RPBE//r²SCAN+rVV10 run on H-adsorbed RuAl(110) (θ = 23.9 H/nm², initially adsorbate-free surface), reaction 1/2 H2(g) → H(surface), simulation cell with a 1.00 nm² cross-section parallel to the surface (remark: r2SCAN+rVV10 missed its lab check; r2SCAN+rVV10's magnetism here may be an artefact) finished: coverage-averaged reaction energy, 0 → this coverage = -0.28 eV, mean differential reaction energy over the coverage step from 16.0 per nm² to this coverage = -0.07 eV
PBE0-D3(BJ)/SMD//B3LYP-D4 run on the aqueous cleavage of the Ge-O bond of Ge(OH)3-OSiH3 (a cluster model of SiGe's oxide) by HO2⁻ (keeping its O-O bond), 3 further explicit waters, etchant at 1 mol/L, associative path (remark: this method missed its lab check) finished: G(reactant complex) − G(separated reactants) at 25 °C = -11.2 kJ mol⁻¹, Gibbs energy of activation Δ‡G for TS1 measured from the isolated reactants (formation of the Ge-O bond, 25 °C) = 14.0 kJ mol⁻¹, Gibbs energy of the addition intermediate at 25 °C measured from the isolated reactants = -17.7 kJ mol⁻¹, ΔG of TS2 vs. separated reactants (Ge–O cleavage, 25 °C) = 22.0 kJ mol⁻¹, relative Gibbs energy of the post-reaction complex (25 °C, separated reactants as zero) = -7.2 kJ mol⁻¹